UAg2Cs2Te4 (C2/m, no. 12) by HSE06 -> calculated band-gap energy 1.2 eV
Sc3PdPt2Ga3 (P-62m) by r2SCAN -> distance between the nearest palladium and gallium atoms 2.60 Å, distance between the nearest platinum and gallium atoms 2.67 Å, distance between the nearest scandium and platinum atoms 2.79 Å
Na3ZrV2S6 (C2/m) by r2SCAN -> energy above the ground-state hull 0.0 meV atom⁻¹, cohesive energy (E_coh) 4.53 eV/atom, mass density 3.33 g cm⁻³
ZnNi2Cr (P4/mmm, no. 123) by r2SCAN -> bare Drude plasma energy 3.27 eV, energy of the lowest plasmon mode 12.44 eV, plasmonic quality factor −ε_1/ε_2 at 633 nm 0.38, solar absorptance at zero transmittance 36 %, luminous transmittance of a 10 nm thick film 16 %, width of the hyperbolic region 0.00 eV
GdAsTe (Pnma, no. 62) by r²SCAN+rVV10 -> occupied As 4p band center relative to the valence band maximum -3.00 eV, 5s orbital population per Te atom (occupied states) 1.7, occupied Te 5s band center relative to the valence band maximum -11.16 eV, 5p orbital population per Te atom (occupied states) 4.4, occupied Te 5p band center relative to the valence band maximum -2.69 eV
YbK2I4 (I4/mmm, no. 139) by r²SCAN+rVV10 -> energy above the ground-state hull 92 meV atom⁻¹, cohesive energy (E_coh) 3.04 eV/atom, mass density 3.95 g cm⁻³, SOC-corrected formation energy -1.594 eV/atom
AlInPt (Pnma, no. 62) by r2SCAN -> product of resistivity and electron mean free path along the least favourable axis 18.4 ×10⁻¹⁶ Ω m²
Ca2LuBiO6 (P21/c) by r2SCAN -> 5d orbital population per Lu atom (occupied states) 1.3, occupied Lu 5d band center relative to the valence band maximum -2.28 eV, 4f orbital population per Lu atom (occupied states) 14, occupied Lu 4f band center relative to the valence band maximum -1.32 eV, 6s orbital population per Bi atom (occupied states) 1.0, occupied Bi 6s band center relative to the valence band maximum -8.33 eV
LaRuRh2B (P4/mmm) by r2SCAN -> interband ε_2 at 0.5 eV 38, interband ε_2 at 0.75 eV 30, interband ε_2 at 1 eV 18, interband ε_2 at 1.25 eV 17, interband ε_2 at 1.5 eV 17, interband ε_2 at 2 eV 17
VTl2I4Cl2 (C2/m, no. 12) by r²SCAN+U+rVV10 -> μ_V 1.05 μB, μ_Cl -0.06 μB
GeTeSe (Immm, no. 71) by r²SCAN+rVV10 -> V_zz at the Ge nucleus 2.38 ×10²¹ V/m², EFG asymmetry parameter η at the Ge site 0.69, magnitude of the Ge quadrupole coupling constant 11.3 MHz, highest NQR transition frequency for Ge 1.81 MHz, V_zz at the Te nucleus -59.4 ×10²¹ V/m², EFG asymmetry parameter η at the Te site 0.45
Ca3VBr8 (R-3m) by r²SCAN+U+rVV10 shifted to the HSE06 gap -> RI (long-wavelength limit) 1.80, ε_∞ 3.22, n(589 nm) 1.83, optical anisotropy Δn in the long-wavelength limit 0.034, optical anisotropy Δn (589 nm) 0.037, Abbe no. 36
IrPdCs2O4 (Amm2, no. 38) by r²SCAN shifted to the HSE06 gap -> RI (long-wavelength limit) 1.98, ε_∞ 3.91, n(589 nm) 2.18, optical anisotropy Δn in the long-wavelength limit 0.614, optical anisotropy Δn (589 nm) 0.993, photon energy at which the direct absorption coefficient reaches 1 μm⁻¹ 2.60 eV
Ti5Co4Ga (P4/mmm) by r2SCAN -> ε′(633 nm) 12, imaginary part of the dielectric function at 633 nm 20
CoPSe (Pbca, no. 61) by r2SCAN -> V_zz at the Se nucleus 15.6 ×10²¹ V/m², EFG asymmetry parameter η at the Se site 0.27
Bi2YO4Se (P4/mmm, no. 123) by r2SCAN -> 4d orbital population per Y atom (occupied states) 1.1, Y 4d-band center vs. E_F (occupied states) -3.28 eV, 6s orbital population per Bi atom (occupied states) 1.7, Bi 6s-band center vs. E_F (occupied states) -8.65 eV, 6p orbital population per Bi atom (occupied states) 1.5, Bi 6p-band center vs. E_F (occupied states) -3.69 eV
MnGdCsSe3 (Cmcm, no. 63) by r²SCAN+rVV10 -> 5p orbital population per Cs atom (occupied states) 6.0, occupied Cs 5p band center relative to the valence band maximum -7.98 eV, 5d orbital population per Gd atom (occupied states) 1.9, 4f orbital population per Gd atom (occupied states) 7.1, occupied Gd 4f band center relative to the valence band maximum -4.49 eV, 3d orbital population per Mn atom (occupied states) 5.4
OsRb2Cs3O6 (C2/m, no. 12) by r²SCAN shifted to the HSE06 gap -> index of refraction at 589 nm along a principal axis tilted 31° from a 1.64, index of refraction at 28° to the b-axis for a wavelength of 589 nm 1.90, n(589 nm) at 50° from c 2.01
V2O5H (C2/m, no. 12) by r²SCAN+U -> E_f -2.1 eV/atom
Y2CuAl2 (C2/m) by r2SCAN -> interband ε_2 at 0.5 eV 64, interband ε_2 at 0.75 eV 48, interband ε_2 at 1 eV 37, interband ε_2 at 1.25 eV 28, interband ε_2 at 1.5 eV 22, interband ε_2 at 2 eV 13
V5CrGe2 (P-4m2) by r2SCAN -> 3d orbital population per V atom (occupied states) 4.0, V 3d-band center vs. E_F (occupied states) -1.56 eV, 3d orbital population per Cr atom (occupied states) 5.2, Cr 3d-band center vs. E_F (occupied states) -1.78 eV, 4s orbital population per Ge atom (occupied states) 1.3, Ge 4s-band center vs. E_F (occupied states) -9.68 eV
RuMg2La3O9 (P21/c, no. 14) by HSE06 -> calculated band-gap energy 2.6 eV
AuGaSn3 (C2/c) by r2SCAN -> 5s orbital population per Sn atom (occupied states) 1.6, Sn 5s-band center vs. E_F (occupied states) -6.89 eV, 5p orbital population per Sn atom (occupied states) 2.4, Sn 5p-band center vs. E_F (occupied states) -3.29 eV
Au3Sb2Te2 (P-1, no. 2) by r²SCAN+rVV10 -> 5s orbital population per Te atom (occupied states) 1.9, Te 5s-band center vs. E_F (occupied states) -11.55 eV, 5p orbital population per Te atom (occupied states) 4.3, Te 5p-band center vs. E_F (occupied states) -3.15 eV
PdZr6P2 (P-62m, no. 189) by r2SCAN -> density of electronic states at ε_F 0.73 per eV per atom
Mo2TiSi6 (C222, no. 21) by r2SCAN -> Si–Si nearest-neighbor distance 2.49 Å, distance between the nearest titanium and silicon atoms 2.54 Å, distance between the nearest molybdenum and silicon atoms 2.55 Å
PdFe2V (P4/mmm, no. 123) by r2SCAN -> plasma frequency 4.35 eV, Fermi-surface rms average of v_F 4.15 ×10⁵ m/s, electrical resistivity times electron MFP 11.9 ×10⁻¹⁶ Ω m², minimum plasma energy ħω_p 4.29 eV, ω_p,max 4.38 eV, ρλ product along the best axis 11.6 ×10⁻¹⁶ Ω m²
AgNaF4 (I4/mcm, no. 140) by r2SCAN -> r²SCAN bandgap excluding SOC 1.84 eV
Ti5Co4Au (P4/mmm) by r2SCAN -> density of states at the Fermi level with spin-orbit coupling 0.65 per eV per atom
NaCe3S6 (Cmc21) by r²SCAN shifted to the HSE06 gap -> RI (long-wavelength limit) 3.34, ε_∞ 11.2, n(589 nm) 3.18, optical anisotropy Δn in the long-wavelength limit 1.323, optical anisotropy Δn (589 nm) 0.360, photon energy at which the direct absorption coefficient reaches 1 μm⁻¹ 0.57 eV
SnF2 (C2/m, no. 12) by r²SCAN+rVV10 -> average volume of tin atoms by Bader partitioning 22.1 Å3, average volume of fluorine atoms by Bader partitioning 14.9 Å3
ThAg6F12 (R-3, no. 148) by r2SCAN -> average volume of silver atoms by Bader partitioning 18.5 Å3, average volume of thorium atoms by Bader partitioning 18.5 Å3, average volume of fluorine atoms by Bader partitioning 14.6 Å3